crystal	space group	system	method	remark	highest Γ-point phonon frequency [cm⁻¹]
CrB-type NbB	Cmcm	-	optB88-vdW	without LO-TO splitting	576
BaIn2TeSe3	No. 5	-	DFT (r2SCAN)	without LO-TO splitting	231
Lu2PdAg	P4/mmm	+0.5% uniaxial strain along [110]	hybrid DFT (HSE06)	without LO-TO splitting	126
ScTiN	P-6m2	-	DFT (PBEsol)	without LO-TO splitting	617
MgZrIrCo	No. 216	under biaxial strain of -1.5% in the (110) plane	DFT (r2SCAN)	without LO-TO splitting	329
Co4PdPt3	No. 139	-	DFT (PBEsol)	without LO-TO splitting	260
Li2PbGeSe2S2	Fmm2	-	PET-OMAD-S (machine-learned potential)	without LO-TO splitting	371
Ge2BiAsTe5	Cm	-	DFT (PBEsol)	without LO-TO splitting	173